r2SCAN predicts that a Zn atom (bonded to 4 O at 1.90 to 2.07 Å) in amorphous In-Zn oxide (In:Zn = 5:1) (defect-free, quenched sample 3) (remark: such values missed their lab check; a learned potential made the glass; the sign means little, as η is near 1) has a C_Q(⁶⁷Zn) of -18.3 MHz and an asymmetry parameter of the nuclear quadrupole interaction of 0.93. ωB97M-V//ωB97X-D3(BJ) gives the pre-reactive complex for the protonolysis reaction Ta(CH3O)3(NH2)2 + NH3 → Ta(CH3O)2(NH2)3 + CH3OH in the gas phase (singlet) (remark: not checked against measurements) an enthalpy at 298 K with respect to the infinitely separated reactants of -38.8 kJ/mol.